HSE06 run on 4H-silicon carbide (space group P6₃mc), complex formed by a silicon vacancy and magnesium on the silicon site, on two quasi-cubic Si lattice sites, total spin moment 0 μB in the 0 charge state and 1 μB in the -1 charge state, a metastable rather than ground state in the -1 charge state (remark: the same atoms are lower as another defect; the spin is unsure; may be a broken-symmetry spin state; from an extrapolated curve; such barriers missed their lab check, and real ones can be far lower) finished: classical thermal barrier for hole capture from the 1D configuration-coordinate model, starting charge state -1 = 0.98 eV
r2SCAN+rVV10 run on Mo(CO)₆ on the bare titanium (0001) surface, intact molecule, surface coverage 0.84 nm^-2 (remark: may include a change of the slab's magnetic state; the slab's magnetism is unchecked; the slab's magnetism is probably much exaggerated; at best metastable, as a reacted form is lower in r2SCAN+rVV10) finished: deformation energy of the surface = 1.34 eV, adsorbate distortion energy = 14.29 eV, E_int between the deformed adsorbate and surface = -27.03 eV, change in nonlocal dispersion energy on adsorption = -0.98 eV
r2SCAN on r2SCAN+rVV10 geometries run on pristine am-Al₂O₃ surface, surface O atom (bonded to H and 2 Al; donating an H bond to O; 1.3 Å below the adsorbate-free surface's top heavy atom) beside reacted acetylacetone (enol) (split into C5H7O2 (on Al) and H (on O)), surface concentration Γ = 0.90 nm⁻² (remark: one small patch, and a learned potential made the glass; other products may be lower) finished: Bader charge on O in the ground state = -1.58 e, QTAIM charge of O in the presence of the core hole, including the hole's charge = -0.90 e
HSE06 on r2SCAN geometries run on amorphous ternary oxide containing indium and gallium in a mole ratio of 1 to 1, In atom (neighbours O at 2.04, 2.13, 2.13, 2.16 and 2.24 Å; H at 2.14 Å; nearest metal In at 3.05 Å; 2.14 Å from the defect) at an O vacancy holding one H (charge 0; as H on metal; the missing O was bonded to 3 In and 1 Ga; nearest metals Ga at 1.7 Å, In at 2.2 Å, In at 2.7 Å, In at 2.8 Å and Ga at 3.5 Å) (remark: not checked against measurements; a learned potential made the glass; this method's Ga and In couplings were 30 to 70% too small in two measured radicals; the isotropic part lacks core polarization; this form is never the stable one in HSE06) finished: A_iso(¹¹⁵In) = 104 MHz, A_min(¹¹⁵In) (hyperfine principal value of smallest magnitude) = 97.0 MHz, ¹¹⁵In A-tensor principal value (middle by absolute value) = 97.0 MHz, ¹¹⁵In hyperfine coupling tensor principal component (largest in magnitude) = 119 MHz
rev-vdW-DF2 run on elementary step H₂* → 2H* on Mo(321) with an I precoverage of 6.3 × 10¹⁴ atoms/cm², surface cell area 1.11 nm² (remark: getting through the layer probably has a higher barrier; the saddle is mainly another motion than the bond's breaking) finished: d(H–H) at the saddle point for the bond being cleaved = 0.88 Å, imaginary frequency of the transition state (magnitude, rigid slab) = 199 cm^-1, q_Bader(ads) at the TS = -0.17 e, zero-point energy correction to the forward activation energy = 0.06 eV
r2SCAN+rVV10 run on N-covered Ru(101̄0) at a coverage of 2.2 N atoms/nm², starting from the clean surface, reaction NH3(g) → N(surface) + 3/2 H2(g), 0.92 nm² surface cell (remark: this method missed its lab check; r2SCAN+rVV10's magnetism here may be an artefact) finished: coverage-averaged reaction energy, 0 → this coverage = 0.20 eV
LAK on r2SCAN geometries run on amorphous indium gallium zinc oxide with an atomic ratio of In:Ga:Zn = 4:1:1, Ga atom (bonded to 4 O; 2.85 Å from the defect) at interstitial H (charge +1; as a hydroxyl; nearest metals Zn at 2.4 Å, Zn at 2.5 Å, In at 2.6 Å, Ga at 2.6 Å and Ga at 2.8 Å) (remark: such values missed their lab check; a learned potential made the glass; the sign means little, as η is near 1) finished: NQCC C_Q for Ga-71 = 11.4 MHz
HSE06 run on HfZrO4 (space group Pc), C on O's site next to W on Hf's site, polar orthorhombic phase, Hf and Zr in alternate (001) planes, charge -1, spin 1/2, on the O site with 1 Hf and 2 Zr at a mean 2.11 Å, about C1 symmetry, nucleus: W with 1 C at 1.79 Å and 5 O at 2.02 to 2.35 Å, part of the defect and with the most spin (remark: transition-metal guests' couplings missed their lab check; much of the isotropic part may be the PAW potential's error; the PAW potential made test molecules' isotropic parts too large; the orbital term is left out, and may be large; the isotropic part lacks core polarization; in a test radical the isotropic part was over 25% off the all-electron value) finished: smallest-magnitude principal value of A(¹⁸³W) = -146 MHz, ¹⁸³W hyperfine tensor principal value of intermediate magnitude = -157 MHz, largest-magnitude principal value of the ¹⁸³W hyperfine tensor = -238 MHz
r2SCAN+rVV10 run on unsupported (100) nanosheet comprising 6 cationic layers of orthorhombic Pca21-Hf₀.₅Zr₀.₅O₂, polar axis c, Hf and Zr in alternate planes, 1×2 cell, bare, doped with 1 Ce for Hf per 51 Å² cell, dopants in the outermost cation layer at the face with the lower vacuum level before doping (remark: not checked against measurements; the doped film is only metastable; includes a lasting rearrangement of the host) finished: E_sol per Ce (fluorite CeO₂ → monoclinic HfO₂) = -0.267 eV per Ce, dopant-induced change in the vacuum energy difference across the slab (surface with higher E_vac before doping minus the opposite surface) = 0.36 eV
ωB97M-V/SMD//B3LYP-D4 run on intermediate of acidic H₃O⁺ hydrolysis breaking the Si–O bond of the SiO₂ model cluster SiF₃-OSi(OH)₃ in water, no further explicit waters, etchant at 1 mol/L, associative path; at this point: adduct finished: Wiberg bond index (WBI) for the Si-O bond to the departing group = 0.45, central Si atomic charge (IAO) = 2.10 e, leaving O atom charge (IAO) = -0.81 e
harmonic transition-state theory on optB88-vdW//rev-vdW-DF2 run on surface step MoBr₂* + H* ⟶ MoBr* + HBr* on Mo₅Si₃(110) terminated by Si (remark: the same calculation in rev-vdW-DF2 missed its lab check on barriers; no saddle, and the path may rise further) finished: log10(k_f/s⁻¹) at 200 °C, per site at unit coverages = -11.5, log10(k_f/s⁻¹) at 300 °C, per site at unit coverages = -6.9, log10(k_f/s⁻¹) at 400 °C, per site at unit coverages = -3.6, log10 of the backward rate constant in site⁻¹ s⁻¹ at 300 °C and unit coverages = 13.1
rev-vdW-DF2//r2SCAN+rVV10 run on H-passivated AlN(0001̄), reaction GaCH3(g) → GaCH3* (adsorption of a growth species), θ(H) = 3/4, in-plane cell area 1.00 nm² (remark: not checked against measurements) finished: ΔE_ads (negative when energetically favorable) = -1.07 eV
rev-vdW-DF2 run on In monomer on bare TaC(100) (remark: the same calculation in r2SCAN+rVV10 missed its lab check on metal adatoms) finished: energy change on adsorbing an isolated atom on the surface (negative if bound) = -2.278 eV
HSE06 run on zircon (ZrSiO₄), complex formed by hydrogen at an interstitial site and an oxygen vacancy, charge 0, spin 1/2, about Cs symmetry, nucleus: Zr with 7 O at 2.14 to 2.29 Å, with the most spin (remark: hardly checked against measurements for such a metal; this charge is never the stable one; much of the isotropic part may be the PAW potential's error; the isotropic part is numerically unsure by about 3 MHz; the orbital term is left out, and may be large; the isotropic part lacks core polarization) finished: ⁹¹Zr principal hyperfine coupling constant of smallest magnitude = 18.2 MHz, ⁹¹Zr principal hyperfine coupling constant of intermediate magnitude = 50.7 MHz, largest-magnitude principal value of the ⁹¹Zr hyperfine tensor = 82.8 MHz
r2SCAN+rVV10 on rescaled PBEsol geometries run on cubic copper (space group Fm3̄m), solute element Zn at the (111)-oriented free surface, non-reconstructed (557) vicinal, terraces 12.4 Å across bounded by close-packed type-A steps (square-faceted risers), Zn line density 1 per 7.6 Å of step (remark: this method missed its lab check) finished: energy gain on moving from the preferred terrace site to the preferred step site (positive if more stable at the step) = 0.06 eV, change in step energy per unit length on moving Zn from the terrace to the step = -8 meV/Å, log10 of the step-to-terrace site occupancy ratio (most stable site of each, dilute Boltzmann estimate at 25 °C) = 1.0, log10 of the step-to-terrace site occupancy ratio (most stable site of each, dilute Boltzmann estimate at 200 °C) = 0.6, log10 of the step-to-terrace site occupancy ratio (most stable site of each, dilute Boltzmann estimate at 400 °C) = 0.4
optB88-vdW//rev-vdW-DF2 run on reaction SiH4* + Cl* → SiH3* + HCl* on Ru/Si-terminated CsCl-type RuSi(110) precovered with 7.2 Cl per nm², surface cell area 0.97 nm² (remark: the same calculation in rev-vdW-DF2 missed its lab check on clean surfaces' barriers; an adsorbed state may be short-lived; the surface itself rearranges; the layer rearranges into a higher form than its reference, and a lower one may exist) finished: reverse barrier height, E_b,rev, from products at infinite separation on the surface = 0.66 eV
HSE06 run on monoclinic ZrO2 (space group P21/c), N on O's site next to Ta on Zr's site, charge -1, spin 1/2, on the O site with 4 Zr at a mean 2.21 Å, about C1 symmetry, nucleus: Zr with 6 O at 2.07 to 2.32 Å and 1 N at 2.19 Å, 3.26 Å from the atom with the most spin finished: site spin magnetisation (Voronoi-cell integration) = 0.055 electrons, local s-channel spin population (PAW-sphere projection) = 0.004 electrons, d-orbital spin population in the atom's PAW sphere = 0.039 electrons
HSE06 run on bixbyite indium oxide (space group Ia3̄), complex formed by gallium on the indium site and aluminum on the indium site, charge +1, spin 1/2, on the In site with 6 O at a mean 2.18 Å and the In site with 6 O at a mean 2.19 Å, about C1 symmetry, nucleus: Ga with 5 O at 1.91 to 2.06 Å, part of the defect, 2.71 Å from the atom with the most spin (remark: the isotropic part lacks core polarization) finished: ⁶⁹Ga isotropic hyperfine coupling = -46.3 MHz, dipolar hyperfine coupling T(⁶⁹Ga) (A∥ = A_iso + 2T) = -1.16 MHz
HSE06 on r2SCAN geometries run on amorphous Ga₂O₃ (a-Ga₂O₃), Ga atom (bonded to 4 O at 1.77 to 1.87 Å), pristine, quenched model 8 (remark: such values missed their lab check; a learned potential made the glass) finished: NQCC C_Q for Ga-71 = 22.8 MHz
harmonic transition-state theory on optB88-vdW//rev-vdW-DF2 run on CH₃CH₂I(ad) → C₂H₅(ad) + I(ad) on Cp/Ir(111) (Cp precoverage 1.9 × 10¹⁴ cm⁻²), surface cell area 1.61 nm² (remark: the same calculation in rev-vdW-DF2 missed its lab check on clean surfaces' barriers; the layer has a lower arrangement that the search missed; any barrier to entering the layer is left out; further bonds break past the saddle) finished: log10(s_r) at 300 °C, with s_r the reactive sticking coefficient without blocking by the layer = 0.0
ωB97M-V/SMD//B3LYP-D4 with no outer waters run on aqueous [Ca(NH2OH)(OH)(H2O)6]⁺, dodecahedral, singlet, ligand bound by 1 amine N, protonated at O on N; ligand, in any protonation state: hydroxylamine finished: Wiberg bond order between calcium and the ligand's amine nitrogen = 0.06, WBI of the Ca–O(hydroxide) bond = 0.08, minimum calcium–water Wiberg bond index = 0.05, largest Ca–O(water) Wiberg bond index = 0.06
HSE06 run on zinc-blende GaAs (space group F-43m), Ir on Ga's site, charge 0, spin 1, about Cs symmetry, nucleus: Ga with 4 As at 2.45 to 2.47 Å, 4.04 Å from the atom with the most spin, mean of 3 alike (remark: the ground state is unsure; the isotropic part lacks core polarization) finished: principal value of A(⁶⁹Ga) closest to zero = 69.8 MHz, middle principal value of A(⁶⁹Ga) by magnitude = 70.7 MHz, ⁶⁹Ga A-tensor eigenvalue of largest magnitude = 80.5 MHz
r2SCAN run on germanium (space group Fd3̄m), ordered In-for-Ge substitution (1 per 16 Ge sites), Ge₁₅In (F4̄3m), uncharged cell, stretched in the [111] direction with all other strains free to relax finished: transverse strain perpendicular to the loading direction and to [11̄0] at 1% tensile strain = -0.2 %, transverse strain perpendicular to the loading direction and to [11̄0] at 2.5% tensile strain = -0.5 %, transverse strain perpendicular to the loading direction and to [11̄0] at 5% tensile strain = -0.9 %, transverse strain perpendicular to the loading direction and to [11̄0] at 7.5% tensile strain = -1.3 %, transverse strain perpendicular to the loading direction and to [11̄0] at 10% tensile strain = -1.5 %, transverse strain perpendicular to the loading direction and to [11̄0] at 12.5% tensile strain = -1.8 %
r2SCAN ΔSCF on r2SCAN+rVV10 geometries run on adsorbate-free Rh(111), I atom (bonded to 3 Rh of the surface) of reacted TiI4 (split into I3Ti (on Rh) and I (on Rh)), surface concentration Γ = 1.01 nm⁻² (remark: its lab check passed, but had no case like this; other products may be lower) finished: I 3d5/2 core-level binding energy relative to E_F (calibrated against one experimental peak) = 619.70 eV